First-principles data

Task: estimate the HSE06 on r²SCAN geometries result for an H atom (neighbours In at 1.95 Å (which has 4 O), In at 2.07 Å (5 O), In at 2.08 Å (4 O), In at 2.43 Å (6 O); nearest O at 2.38 and 2.39 Å) at interstitial H (charge -1; as H on metal; nearest metals In at 2.0 Å, In at 2.1 Å, In at 2.1 Å, In at 2.4 Å and In at 4.0 Å) in amorphous indium gallium oxide with an atomic In:Ga ratio of 3:1 (remark: such values missed their lab check, which had only other elements; a learned potential made the glass; usually not the lowest form at this charge; the sign means little, as η is near 1).
Answer: nuclear quadrupole coupling constant C_Q of ²H -0.023 MHz and η (EFG) 0.90

Task: estimate the HISS result for a V_N–H complex near the Si3N4/polar Al0.25Ga0.75N interface (1.2 Å on the a-Si3N4 side of interface 1, Al0.25Ga0.75N(0001) metal face) (remark: one site in one model; the passivant doesn't stay bonded at the defect; its depth differs with its charge; the same calculation in HSE06 missed its lab check).
Answer: thermodynamic charge-state transition energy (+4/+2) from the valence band top of Al0.25Ga0.75N 1.03 eV and thermodynamic charge-state transition energy (+2/0) from the valence band top of Al0.25Ga0.75N 2.66 eV

Task: estimate the ωB97M-V//r²SCAN+rVV10 result for atomic N adsorbed on AlN(10-10), with one F on each top Al and one H on each top N (areal density of adsorbates: 1.08 nm⁻²) (remark: not checked against measurements; a bond of the surface opens).
Answer: adsorption energy (negative if bound) -1.78 eV and E_ads (vs. ½ N2) 3.23 eV

Q: What does DD-r²SCAN give for Cr on B's site in cubic BAs [F-43m] (net spin 2 μB at charge +1 and 3 μB at charge 0) (remark: may be a broken-symmetry spin state; from an extrapolated curve; such barriers missed their lab check, and real ones can be far lower)?
A: The classical hole capture barrier at charge 0 from the configuration coordinate diagram is 0.05 eV.

Task: estimate the HSE06//r²SCAN+rVV10 result for initially bare α-MoO3(010), after replacing 5.4 O per nm² by S (cell area 1.29 nm²) (remark: the slab may be too thin).
Answer: vacuum level shift relative to the unmodified surface, referenced to the electrostatic potential deep in the slab -0.97 eV

Task: estimate the HISS result for H_i near the SiO2/Al0.25Ga0.75N interface, both polar faces of Al0.25Ga0.75N (2.6 Å into the Al0.25Ga0.75N from interface 2, the N face, (000-1), of Al0.25Ga0.75N against SiO2, bonded to 1 N at charge +1, bonded to 3 Al at charge -1, Fermi level at the VBM of Al0.25Ga0.75N, against H2 molecules) (remark: one site in one model; not checked against measurements).
Answer: formation energy for a defect charge of +1 -2.02 eV

Q: What does rev-vdW-DF2 give for the transition state for diffusion of F into the Co/Si-terminated CoSi(100) surface (1.3 F atoms/nm², between its most stable site up to 2.15 Å deep and that 2.15 to 4.3 Å deep) (remark: the saddle leads to a state with a displaced host atom)?
A: The vertical position of F above the clean surface's outermost atoms is -2.39 angstrom, the r(F–nearest Si) is 1.73 angstrom, the r(F–nearest Co) is 1.92 angstrom and the atoms-in-molecules (AIM) charge of fluorine is -0.92 e.

Q: What does rev-vdW-DF2 give for IrF6* dissociation to IrF5* + F* on Zn/Ir(111) with 15.5 Zn atoms/nm² (A = 1.03 nm²) (remark: this method missed its lab check on clean surfaces' barriers; it binds differently on the clean surface)?
A: The change in transition-state energy from the clean surface, with both energies relative to the gas is -1.25 eV.